{"formula": "TbLaTe6", "case": "two-dimensional structure, -0.8% biaxial strain in its plane", "xc": "r2SCAN meta-GGA", "density of states within about 0.2 eV of the Fermi energy [states/eV per atom]": 0.217, "degree of spin polarisation around E_F [%]": -13.48, "maximum site-projected spin moment [μB]": 5.970}